Simulation summary

At the the RPA on formation and cohesion (on r2SCAN's orbitals) level, Rb2Te2 (space group P-62m) shows a formation energy in the random phase approximation of -1.03 eV atom⁻¹. According to the RPA on formation and cohesion (on r2SCAN's orbitals), Zr5Te4 (space group I4/m) (remark: from hcp Zr) has a formation energy in the random phase approximation of -0.95 eV atom⁻¹. According to the RPA on formation and cohesion (on r2SCAN's orbitals), AgAu3In (space group P21/m) (remark: from fcc In) has a formation energy in the random phase approximation of -0.10 eV atom⁻¹. At the the RPA on formation and cohesion (on r2SCAN's orbitals) level, Mg2Pt3O8 (space group P63mc) shows a formation energy in the random phase approximation of -1.309 eV atom⁻¹ and a cohesive energy in the random-phase approximation of 4.32 eV atom⁻¹.